[revPBE] Mg2LaTaO6 (C2/m): average electron effective mass = 0.61 m₀
[PBE+D3] Sn3S5Se (P3m1): average electron effective mass = 0.38 m₀